MoP(PF3)4_ads → MoP(PF3)3_ads + PF3_ads on Mo2N(001) (β phase, Mo/N surface termination)
functional: rev-vdW-DF2
remark: the barrier may be too low, as DFT didn't follow the whole path; an earlier saddle may be higher
length of the breaking Mo-P bond in the transition state: 3.95 Å
absolute value of the transition-state imaginary frequency, frozen slab: 49 cm^-1
net QTAIM charge on the adsorbate in the transition state: -1.49 e
change in forward activation energy on including zero-point energy: -0.05 eV